Si, nearest-neighbor Ga(Si)–S(Si) pair, energetically preferred configuration in each charge state; hybrid DFT (HSE06); CTL (+1/0) referenced to the valence band edge, cell volume changed hydrostatically by -1.5%: 0.944 eV; CTL (+1/0) referenced to the valence band edge, cell volume changed hydrostatically by +1.5%: 0.962 eV; charge transition level ε(+1/0) relative to the VBM at -2% biaxial strain in the (001) plane, most favorable defect orientation: 0.805 eV; charge transition level ε(+1/0) relative to the VBM at +2% biaxial strain in the (001) plane, most favorable defect orientation: 0.757 eV; (+1/0) charge transition level above the VBM at -1% strain under uniaxial stress along [110], most favorable defect orientation: 0.864 eV; (+1/0) charge transition level above the VBM at +1% strain under uniaxial stress along [110], most favorable defect orientation: 0.895 eV
baddeleyite-type HfO2, nearest-neighbor Ba(Hf)–W(Hf) pair, energetically preferred configuration in each charge state; hybrid DFT (HSE06) (remark: the supercell may bias an open shell's anisotropy; its two charges lie on unlike sites or axes; not checked against measurements); CTL (-1/-2) referenced to the valence band edge, cell volume changed hydrostatically by -1.5%: 4.027 eV; CTL (-1/-2) referenced to the valence band edge, cell volume changed hydrostatically by +1.5%: 4.061 eV; CTL (-1/-2) referenced to the valence band edge, +2% in-plane biaxial strain on (001): 3.880 eV; ε(-1/-2) − E_VBM under [100] uniaxial stress at -1% strain: 4.077 eV; ε(-1/-2) − E_VBM under [100] uniaxial stress at +1% strain: 3.995 eV
cubic C in Fd-3m, #227, nearest-neighbor Sn(C)–H(i) pair, energetically preferred configuration in each charge state; hybrid DFT (HSE06) (remark: the pair may not be bound); CTL (+1/0) referenced to the valence band edge, cell volume changed hydrostatically by -1.5%: 3.028 eV; CTL (+1/0) referenced to the valence band edge, cell volume changed hydrostatically by +1.5%: 2.807 eV; charge transition level ε(+1/0) relative to the VBM at -2% biaxial strain in the (001) plane, most favorable defect orientation: 2.732 eV; charge transition level ε(+1/0) relative to the VBM at +2% biaxial strain in the (001) plane, most favorable defect orientation: 2.267 eV; (+1/0) charge transition level above the VBM at -1% strain under uniaxial stress along [110], most favorable defect orientation: 2.909 eV; (+1/0) charge transition level above the VBM at +1% strain under uniaxial stress along [110], most favorable defect orientation: 2.702 eV
β-Ga2O3 in C2/m, Be on Ga's site next to Cl on O's site, in its lowest form at each charge; hybrid DFT (HSE06) (remark: the supercell may bias an open shell's anisotropy; not checked against measurements); CTL (+1/0) referenced to the valence band edge, cell volume changed hydrostatically by -1.5%: 0.537 eV; CTL (+1/0) referenced to the valence band edge, cell volume changed hydrostatically by +1.5%: 0.619 eV; CTL (+1/0) referenced to the valence band edge, +2% in-plane biaxial strain on (001): 0.679 eV; ε(+1/0) − E_VBM under [100] uniaxial stress at -1% strain: 0.530 eV; ε(+1/0) − E_VBM under [100] uniaxial stress at +1% strain: 0.625 eV
rutile SnO2 in P42/mnm, Os on Sn's site, in its lowest form at each charge; hybrid DFT (HSE06) (remark: the supercell may bias an open shell's anisotropy; not checked against measurements); CTL (+2/+1) referenced to the valence band edge, cell volume changed hydrostatically by -1.5%: 0.933 eV; CTL (+2/+1) referenced to the valence band edge, cell volume changed hydrostatically by +1.5%: 0.919 eV; CTL (+2/+1) referenced to the valence band edge, -2% in-plane biaxial strain on (001): 1.074 eV; CTL (+2/+1) referenced to the valence band edge, +2% in-plane biaxial strain on (001): 0.813 eV; ε(+2/+1) − E_VBM under [100] uniaxial stress at -1% strain: 0.939 eV; ε(+2/+1) − E_VBM under [100] uniaxial stress at +1% strain: 0.912 eV
hexagonal La2O3 in P-3m1, #164, nearest-neighbor N(O)–Zr(La) pair, energetically preferred configuration in each charge state; hybrid DFT (HSE06) (remark: the supercell may bias an open shell's anisotropy; its two charges lie on unlike sites or axes; not checked against measurements); CTL (+3/0) referenced to the valence band edge, cell volume changed hydrostatically by -1.5%: 2.018 eV; CTL (+3/0) referenced to the valence band edge, cell volume changed hydrostatically by +1.5%: 2.073 eV; CTL (+3/0) referenced to the valence band edge, -2% in-plane biaxial strain on (001): 1.937 eV; CTL (+3/0) referenced to the valence band edge, +2% in-plane biaxial strain on (001): 2.063 eV; (+3/0) charge transition level above the VBM at -1% strain under uniaxial stress along [100], most favorable defect orientation: 2.011 eV; (+3/0) charge transition level above the VBM at +1% strain under uniaxial stress along [100], most favorable defect orientation: 2.045 eV
zircon (ZrSiO4), nearest-neighbor N(O)–P(Si) pair, energetically preferred configuration in each charge state; hybrid DFT (HSE06) (remark: not checked against measurements); CTL (0/-2) referenced to the valence band edge, cell volume changed hydrostatically by -1.5%: 6.171 eV; CTL (0/-2) referenced to the valence band edge, cell volume changed hydrostatically by +1.5%: 5.982 eV; CTL (0/-2) referenced to the valence band edge, -2% in-plane biaxial strain on (001): 6.101 eV; CTL (0/-2) referenced to the valence band edge, +2% in-plane biaxial strain on (001): 6.043 eV; (0/-2) charge transition level above the VBM at -1% strain under uniaxial stress along [100], most favorable defect orientation: 6.082 eV; (0/-2) charge transition level above the VBM at +1% strain under uniaxial stress along [100], most favorable defect orientation: 6.073 eV
4H-SiC in P63mc, S on C's site next to a vacancy of C, in its lowest form at each charge; hybrid DFT (HSE06) (remark: not checked against measurements); CTL (+2/+1) referenced to the valence band edge, cell volume changed hydrostatically by -1.5%: 1.579 eV; CTL (+2/+1) referenced to the valence band edge, cell volume changed hydrostatically by +1.5%: 1.595 eV; CTL (+2/+1) referenced to the valence band edge, -2% in-plane biaxial strain on (001): 1.439 eV; (+2/+1) charge transition level above the VBM at -1% strain under uniaxial stress along [100], most favorable defect orientation: 1.490 eV; (+2/+1) charge transition level above the VBM at +1% strain under uniaxial stress along [100], most favorable defect orientation: 1.501 eV